Calculated properties

| Crystal | Space group | Case | Method | Theoretical bandgap [eV] |
|---|---|---|---|---|
| Hf3C2 | P4/mbm | on the lattice of Hf3B2 | DFT-HSE06 | 0.0 |